Crystal  Space group  Method  Lightness (L*)  CIELAB red-green coordinate a*  CIELAB b*  Chroma in the CIE L*a*b* colour space
Ba3AgTl2  Cmmm  r2SCAN  81  -1  5  5
Pd5Pt5Cu2  C2/m  r2SCAN  88  0.00  4  4